cubic Cu (space group Fm-3m), H_i–S_Cu defect pair, 108-site supercell, 2.49 Å apart, sharing no host neighbours, H beside 5 Cu | r2SCAN (remark: not checked against measurements) | Eb (positive if bound): -0.032 eV
Ca/1H-WS2 free-standing monolayer with a four-S vacancy cluster made of two adjacent empty columns (one Ca atom) | RPBE on r2SCAN+rVV10 geometries (remark: the same calculation in r2SCAN+rVV10 missed its lab check) | depth of the deepest binding site below the free-atom energy (positive if bound): 2.95 eV | relative energy of the permeation transition state (reference: isolated atom): 1.75 eV | energy of the lowest-energy site referenced to the adatom on the pristine sheet: -2.70 eV | energy at the through-sheet saddle point with respect to an adatom on the defect-free sheet: 2.00 eV
Ir (space group Fm-3m), Al-N pair (Al on Ir's site and interstitial N), 108-site supercell | PBEsol on rescaled r2SCAN geometries (remark: not checked against measurements; the interaction reaches far, so further shells and periodic images may matter) | binding energy of the lowest-energy configuration found (positive = attractive): 0.503 eV
single K atom on freestanding 1H-WS2 monolayer with an S divacancy formed by removing the top and bottom S atoms of one column | r2SCAN+rVV10 (remark: this method missed its lab check) | depth of the deepest binding site below the free-atom energy (positive if bound): 2.64 eV | relative energy of the permeation transition state (reference: isolated atom): 6.59 eV | most favourable site energy per K atom relative to bulk K: -1.72 eV | transition-state energy of through-layer migration, bulk potassium as reference: 7.51 eV | energy of the lowest-energy site referenced to the adatom on the pristine sheet: -1.16 eV | energy at the through-sheet saddle point with respect to an adatom on the defect-free sheet: 8.07 eV
one Mo atom on free-standing graphene with a four-atom hole (one C and its three neighbours) | HSE06+rVV10 on r2SCAN+rVV10 geometries (remark: the same calculation in r2SCAN+rVV10 missed its lab check) | depth of the deepest binding site below the free-atom energy (positive if bound): 5.03 eV | energy of the lowest-energy site referenced to the adatom on the pristine sheet: -4.76 eV
Ni (single atom) / free-standing 1L h-BN with tetravacancy (1 B + 3 adjacent atoms missing) | rev-vdW-DF2 on r2SCAN+rVV10 geometries (remark: the same calculation in r2SCAN+rVV10 missed its lab check) | depth of the deepest binding site below the free-atom energy (positive if bound): 3.98 eV | energy of the lowest-energy site referenced to the adatom on the pristine sheet: -2.87 eV
one manganese atom on an unsupported hexagonal BN monolayer with a 21.8° tilt boundary of five- and seven-membered rings, with B-B bonds | r2SCAN+rVV10 (remark: this method missed its lab check) | depth of the deepest binding site below the free-atom energy (positive if bound): 0.52 eV | relative energy of the permeation transition state (reference: isolated atom): 2.01 eV | most favourable site energy per Mn atom relative to bulk Mn: 2.93 eV | transition-state energy of through-layer migration, bulk manganese as reference: 5.47 eV | energy of the lowest-energy site referenced to the adatom on the pristine sheet: -0.35 eV | energy at the through-sheet saddle point with respect to an adatom on the defect-free sheet: 2.18 eV
Cs adatom on free-standing 1L 1H-TaS2 with one V_Ta point defect | rev-vdW-DF2 (remark: the same calculation in r2SCAN+rVV10 missed its lab check) | depth of the deepest binding site below the free-atom energy (positive if bound): 3.60 eV | relative energy of the permeation transition state (reference: isolated atom): 1.14 eV | most favourable site energy per Cs atom relative to bulk Cs: -2.88 eV | transition-state energy of through-layer migration, bulk cesium as reference: 1.86 eV | energy of the lowest-energy site referenced to the adatom on the pristine sheet: 0.01 eV | energy at the through-sheet saddle point with respect to an adatom on the defect-free sheet: 4.75 eV
one hydrogen atom on defect-free free-standing single-layer hexagonal BN | r2SCAN+rVV10 (remark: barely checked against measurements) | energy released on binding the free atom at its most stable site: 0.07 eV | energy relative to ½ H2 (at its deepest site): 2.26 eV
one Hf atom on free-standing graphene with a four-atom hole (one C and its three neighbours) whose 6 rim atoms each carry one H | RPBE on r2SCAN+rVV10 geometries (remark: the same calculation in r2SCAN+rVV10 missed its lab check; a lower state that displaces an atom of the sheet isn't counted) | depth of the deepest binding site below the free-atom energy (positive if bound): 2.57 eV | energy of the lowest-energy site referenced to the adatom on the pristine sheet: -1.69 eV
RuAl (space group Pm-3m), O-O pair (interstitial O), CsCl type structure, 108-site supercell, 2.83 Å apart, sharing no host neighbours, each O beside 2 Al | PBEsol on rescaled r2SCAN geometries (remark: not checked against measurements; the interaction reaches far, so further shells and periodic images may matter) | Eb (positive if bound): -0.260 eV
one Rh atom on free-standing monolayer 1T-SnS2 with two S vacancies, one in each face and as close as they can be | rev-vdW-DF2 on r2SCAN+rVV10 geometries (remark: the same calculation in r2SCAN+rVV10 missed its lab check) | depth of the deepest binding site below the free-atom energy (positive if bound): 6.12 eV | relative energy of the permeation transition state (reference: isolated atom): -4.11 eV | energy of the lowest-energy site referenced to the adatom on the pristine sheet: -0.99 eV | energy at the through-sheet saddle point with respect to an adatom on the defect-free sheet: 1.02 eV
one Cs atom on ideal, vacancy-free freestanding monolayer graphene | rev-vdW-DF2 on r2SCAN+rVV10 geometries (remark: the same calculation in r2SCAN+rVV10 missed its lab check) | depth of the deepest binding site below the free-atom energy (positive if bound): 1.53 eV | relative energy of the permeation transition state (reference: isolated atom): 16.92 eV
lone Sn atom on a substrate-free pristine 1T-PtS2 single layer | r2SCAN+rVV10 (remark: this method missed its lab check; may not be converged) | depth of the deepest binding site below the free-atom energy (positive if bound): 2.28 eV | relative energy of the permeation transition state (reference: isolated atom): 0.87 eV | most favourable site energy per Sn atom relative to bulk Sn: 1.11 eV | transition-state energy of through-layer migration, bulk tin as reference: 4.26 eV
cubic Rh (space group Fm-3m), interstitial-interstitial N–O complex, 108-site supercell, 3.20 Å apart, sharing no host neighbours, N beside 4 Rh, O beside 4 Rh | r2SCAN (remark: not checked against measurements) | Eb (positive if bound): 0.213 eV
one Ir atom on free-standing pristine monolayer 1H-WSe2, at 4% biaxial tension | rev-vdW-DF2 on r2SCAN+rVV10 geometries (remark: the same calculation in r2SCAN+rVV10 missed its lab check) | depth of the deepest binding site below the free-atom energy (positive if bound): 4.69 eV | relative energy of the permeation transition state (reference: isolated atom): -3.10 eV
single Au atom on freestanding 1H-MoS2 monolayer with an S divacancy formed by removing the top and bottom S atoms of one column | rev-vdW-DF2 on r2SCAN+rVV10 geometries (remark: the same calculation in r2SCAN+rVV10 missed its lab check) | depth of the deepest binding site below the free-atom energy (positive if bound): 2.74 eV | relative energy of the permeation transition state (reference: isolated atom): 0.63 eV | energy of the lowest-energy site referenced to the adatom on the pristine sheet: -1.84 eV | energy at the through-sheet saddle point with respect to an adatom on the defect-free sheet: 1.53 eV
one Cl atom on free-standing graphene with a six-atom hole (one ring) whose 6 rim atoms each carry one H | HSE06-D3(BJ) on r2SCAN+rVV10 geometries (remark: barely checked against measurements) | energy released on binding the free atom at its most stable site: 1.44 eV | energy relative to ½ Cl2 (at its deepest site): -0.12 eV
one Al atom on free-standing intact monolayer h-BN under 4% biaxial tension | RPBE on r2SCAN+rVV10 geometries (remark: the same calculation in r2SCAN+rVV10 missed its lab check) | depth of the deepest binding site below the free-atom energy (positive if bound): 0.00 eV | relative energy of the permeation transition state (reference: isolated atom): 5.01 eV
cubic Al (space group Fm-3m), Si_Al–F_Al pair (with F off-center), 108-site supercell, 3.34 Å apart, on lattice sites 4.88 Å apart, sharing 2 host neighbours, F beside 3 Al | PBEsol on rescaled r2SCAN geometries (remark: the same calculation in r2SCAN missed its lab check on indium's pairs in Cu and Ag; takes r2SCAN's k-mesh correction, which is too large for this functional; may include binding to the vacancy beside F) | Eb (positive if bound): -0.005 eV
one V atom on free-standing monolayer h-BN with a 21.8° tilt boundary of pentagons and heptagons, with B-B bonds | rev-vdW-DF2 on r2SCAN+rVV10 geometries (remark: the same calculation in r2SCAN+rVV10 missed its lab check) | depth of the deepest binding site below the free-atom energy (positive if bound): 1.33 eV | relative energy of the permeation transition state (reference: isolated atom): 0.33 eV | energy of the lowest-energy site referenced to the adatom on the pristine sheet: -0.56 eV | energy at the through-sheet saddle point with respect to an adatom on the defect-free sheet: 1.10 eV
one Sn atom on a free-standing graphene membrane with a H-terminated nanopore made by removing one six-membered ring, with 6 rim atoms bearing one H each | RPBE on r2SCAN+rVV10 geometries (remark: the same calculation in r2SCAN+rVV10 missed its lab check) | depth of the deepest binding site below the free-atom energy (positive if bound): 0.74 eV | relative energy of the permeation transition state (reference: isolated atom): 1.01 eV | energy of the lowest-energy site referenced to the adatom on the pristine sheet: -0.77 eV | energy at the through-sheet saddle point with respect to an adatom on the defect-free sheet: 0.98 eV
single Sb atom on freestanding 1H-MoS2 monolayer with an S divacancy formed by removing the top and bottom S atoms of one column | r2SCAN+rVV10 (remark: this method missed its lab check) | depth of the deepest binding site below the free-atom energy (positive if bound): 2.89 eV | relative energy of the permeation transition state (reference: isolated atom): 0.68 eV | most favourable site energy per Sb atom relative to bulk Sb: -0.10 eV | transition-state energy of through-layer migration, bulk antimony as reference: 3.47 eV | energy of the lowest-energy site referenced to the adatom on the pristine sheet: -2.61 eV | energy at the through-sheet saddle point with respect to an adatom on the defect-free sheet: 0.96 eV
one S atom on free-standing pristine monolayer h-BN | r2SCAN+rVV10 (remark: barely checked against measurements) | energy released on binding the free atom at its most stable site: 0.75 eV